Simulation summary

| crystal | system | functional | result |
|---|---|---|---|
| TS1 structure for attack of H3PO4 on AlCl2(H2O)-OAl(OH)2(H2O) (a molecular model of Al2O3) leading to Al–O cleavage in water | 3 further explicit waters, etchant at 1 mol/L, a path on which the metal first binds the new group; at this point: Al-O forms | B3LYP-D4/C-PCM | Al-O distance (bond to the leaving group) 1.793 Å; magnitude of the imaginary frequency 109 cm-1; Al-O distance (forming bond) 2.625 Å; angle between the forming bond and the bond to the leaving group 78 degrees |
| reactant complex of the gas-phase ligand exchange Ni(acac)2 + AlH(CH3)2 → NiH(acac) + Al(acac)(CH3)2 | triplet; acac: acetylacetonate | ωB97X-D3(BJ) | Al-O distance (bond that the reaction forms) 1.88 Å; Al-O Mayer bond order (bond that the reaction forms) 0.52 |
| an intermediate of the gas-phase ligand exchange Sc(acac)3 + AlH3 → ScH(acac)2 + AlH2(acac) | singlet, with both the old and the new bonds, off the path; acac: acetylacetonate | ωB97X-D3(BJ) | Al-O distance (bond that the reaction forms) 1.87 Å; Al-O Mayer bond order (bond that the reaction forms) 0.57 |
| protonolysis channel of the gas-phase AlCl3 + CH3C(O)OH reaction leading to Al(CH3C(O)O)Cl2 + HCl | - | ωB97X-D3(BJ) | Al-O distance (new bond in the first product) 1.87 Å; Al-O Mayer bond order (new bond in the first product) 1.37; Hirshfeld charge on the Al in the first product 0.52 e; H-Cl distance (new bond in the second product) 1.28 Å; H-Cl Mayer bond order (new bond in the second product) 0.99 |
| transition state of the gas-phase ligand exchange Ir(acac)(cod) + AlI3 → Ir(cod)I + Al(acac)I2 | singlet path, step 2 of 2; acac: acetylacetonate, cod: 1,5-cyclooctadiene | ωB97X-D3(BJ) | Al-O distance (bond that the reaction forms) 1.76 Å; Al-O Mayer bond order (bond that the reaction forms) 0.99 |